Relaxed structures from a DFT study of the recoil ejection of F from the surface of Si(111), with one Cl on each top Si atom, then modified (Cl replaced by F: 2.6 per nm²)

They can include metastable forms, forms that only their symmetry keeps from distorting, and reference structures, such as a clean host or a free molecule. Many lattices were held, and may come from another functional. Learned potentials proposed many of the starting structures, and made any amorphous part.

A slab (6 Cl, 3 F, 9 H and 54 Si atoms), relaxed in r2SCAN with the first 27 atoms held:
72
Lattice="11.531 0 0 -5.7655 9.9861 0 0 0 24.6" pbc="T T F"
H 1.921 1.11 2
H 5.765 1.11 2
H 9.609 1.11 2
H 0 4.439 2
H 3.843 4.439 2
H 7.687 4.439 2
H -1.922 7.767 2
H 1.921 7.767 2
H 5.765 7.767 2
Si 1.922 1.11 3.495
Si 5.765 1.11 3.495
Si 9.609 1.11 3.495
Si 0 4.438 3.495
Si 3.844 4.438 3.495
Si 7.687 4.438 3.495
Si -1.922 7.767 3.495
Si 1.922 7.767 3.495
Si 5.766 7.767 3.495
Si 0 0 4.28
Si 3.844 0 4.28
Si 7.687 0 4.28
Si -1.922 3.329 4.28
Si 1.922 3.329 4.28
Si 5.766 3.329 4.28
Si -3.844 6.657 4.28
Si 0 6.657 4.28
Si 3.844 6.657 4.28
Si -0.001 0.002 6.629
Si 3.842 0 6.628
Si 7.687 0 6.628
Si 1.922 3.329 6.628
Si 5.765 3.33 6.628
Si 9.608 3.329 6.628
Si -3.843 6.658 6.628
Si -0.001 6.659 6.628
Si 3.842 6.657 6.628
Si 0 2.221 7.414
Si 3.845 2.219 7.414
Si 7.685 2.219 7.414
Si -1.921 5.547 7.414
Si 1.92 5.547 7.414
Si 5.765 5.55 7.414
Si -3.846 8.876 7.414
Si 0 8.879 7.414
Si 3.845 8.876 7.414
Si -0.001 2.218 9.769
Si 3.843 2.219 9.769
Si 7.687 2.219 9.77
Si -1.923 5.548 9.769
Si 1.922 5.548 9.769
Si 5.765 5.547 9.77
Si -3.844 8.877 9.769
Si -0.001 8.876 9.769
Si 3.843 8.877 9.769
Si 1.922 1.109 10.534
Si 5.765 1.109 10.536
Si 9.609 1.109 10.533
Si 0 4.438 10.535
Si 3.843 4.438 10.534
Si 7.687 4.438 10.534
Si -1.922 7.767 10.533
Si 1.922 7.767 10.533
Si 5.765 7.766 10.535
F 5.765 1.11 12.148
F -0.001 4.439 12.148
F 5.765 7.767 12.148
Cl 1.922 1.111 12.593
Cl 9.608 1.111 12.593
Cl 3.843 4.439 12.593
Cl 7.688 4.44 12.593
Cl -1.923 7.768 12.593
Cl 1.922 7.768 12.593
